Calculated properties

compound & symmetry & case & method & remark & result \\
\hline
GaN (gallium nitride) & - & P_N-Fe_Ga, charge 0, spin 5/2, about C3v symmetry, nucleus: Ga with 4 N at 1.96 to 1.97 Å, 5.54 Å from the atom with the most spin & hybrid DFT (HSE06) & the isotropic part lacks core polarization & ⁶⁹Ga isotropic hyperfine coupling -2.55 MHz; dipolar hyperfine coupling T(⁶⁹Ga) (A∥ = A_iso + 2T) 0.14 MHz \\
third saddle point along the reaction path for Sc–O bond rupture by H3PO4 in water-solvated ScF2(H2O)-OSc(OH)2(H2O) (cluster model for Sc2O3) & - & 3 further explicit waters, etchant at 1 mol/L, a path on which the metal first binds the new group; at this point: Sc-O breaks & B3LYP-D4/C-PCM & - & Sc-O bond distance (bond to the leaving group) 2.864 Å; magnitude of the imaginary wavenumber 140 cm^-1 \\
polar o-HfO2 with 6.25% of the cations replaced by Ca and 3.12% of the O sites left vacant as compensation & - & (111) film, +2% biaxial strain, one Hf30Ca2O62 SQS, lowest-barrier unconstrained switching path found, 32 f.u. & HSE06 on r2SCAN+rVV10 geometries & not checked against measurements; the path passes a structure below both polar states & polarisation switching barrier 29.1 meV per formula unit \\
α-cristobalite SiO2(101) slab with 4.9 single Si–OH groups per square nanometer of surface & - & reaction Zr-O-H* + TiCl4 → Zr-O-TiCl3* + HCl (next cycle's ligand exchange; following O-H* + ZrCl4 → O-ZrCl3* + HCl and then O-ZrCl3* + H2O → O-ZrCl2(OH)* + HCl and then O-ZrCl2(OH)* + H2O → O-ZrCl(OH)2* + HCl and then O-ZrCl(OH)2* + H2O → O-Zr(OH)3* + HCl; the grafted Zr is bonded to one O and one OH of the surface), simulation cell of area 1.63 nm² & rev-vdW-DF2//r2SCAN+rVV10 & not checked against measurements; other bonds change too & net energy change from isolated reactants to isolated products -0.16 eV; reaction energy ΔE from non-interacting reactants to adsorbed products, desorption not included -0.42 eV; energy of desorption of the volatile reaction product 0.25 eV \\
dicobalt hexacarbonyl tert-butylacetylene adsorbed on fluorinated rutile SnO2(110), with 4.7 terminal F and 4.7 bridging F per nm² & - & intact molecule, surface coverage 0.78 nm^-2 & r2SCAN+rVV10 & the gap nearly closes, so it's sensitive to the cell and method & nearest nonbonded approach of adsorbate H to surface Sn 3.08 Å; largest Δd(Co-C) on adsorption 0.189 Å; largest-magnitude change in Co-Co bond length on adsorption (signed) -0.082 Å; largest-magnitude change in C-C bond length on adsorption (signed) -0.027 Å \\
TiN & Fm-3m & ordered alloy with Cr on 1 of 8 Ti sites, neutral Ti7CrN8 cell of symmetry Fm-3m & DFT (r2SCAN) & - & mean lattice parameter ⟨a⟩ (host-cell basis) 4.221 Å; μ(Cr) 2.18 μB \\
c-indium oxide & - & Na_i, defect charge of +1 & DFT (PBEsol) & - & on-site force constant of Na along the softest direction 8.0 eV/Å²; intermediate principal on-site spring constant k_mid of sodium 8.5 eV/Å²; Na self-force constant along the stiffest principal axis 8.5 eV/Å² \\
P-for-Ti substitution in amorphous Ti47N33O20 & - & sample mean, one value per site & DFT (r2SCAN) & not checked against measurements; a learned potential made the glass; only 1 site gave a value; sites were chosen for an easy hop of the host's atom & E_bind to an adjacent Ti vacancy (> 0 for attraction) -0.21 eV; Q − Q_self for the vacancy hop, with Ti as the self-diffusing atom (barrier difference less binding) 0.62 eV \\
alpha-alumina & No. 167 & Si_Al-Mg_Al, charge +1, spin 1/2, about C1 symmetry, nucleus: O with 3 Al at 1.85 to 1.92 Å and 1 Mg at 2.09 Å, 2.68 Å from the atom with the most spin & hybrid DFT (HSE06) & - & ¹⁷O isotropic hyperfine coupling constant -2.67 MHz; anisotropic part b of the ¹⁷O hyperfine interaction (A∥ = a_iso + 2b) -4.56 MHz; e²qQ/h for ¹⁷O 3.09 MHz; η_EFG 0.18; net unpaired spin inside the atomic Voronoi polyhedron 0.024 electrons; s-projected spin magnetization within the atom's PAW sphere 0.001 electrons \\
Mo(110) with no preadsorbed species & - & band of the C-H stretch of CH3 bonded to N (the lower in wavenumber of 2 such; 2 modes per cell) at the reacting site before the step NMe2* → MeN=CH2* + H* (earlier: NMe2 is adsorbed alone), simulation cell of 1.1 nm² & rev-vdW-DF2 & - & bond length averaged over the stretching bonds 1.114 Å \\
rutile germanium dioxide & - & Y_Ge, charge 0, spin 1/2, about Cs symmetry, nucleus: Ge with 6 O at 1.87 to 1.92 Å, 3.22 Å from the atom with the most spin & hybrid DFT (HSE06) & the isotropic part lacks core polarization & isotropic hyperfine coupling A_iso of the ⁷³Ge nucleus 1.28 MHz; uniaxial part (A∥ − A_iso)/2 of the Ge-73 hyperfine tensor -0.06 MHz \\
GaAs (gallium arsenide) & - & O_As, M_tot = 0 μ_B at q = +1, M_tot = 1 μ_B at q = 0 & DD-r2SCAN & one charge is never the lowest (negative U); from an extrapolated curve; such barriers missed their lab check, and real ones can be far lower & classical barrier to hole trapping by the defect in charge state 0, from configuration-coordinate curves 0.19 eV \\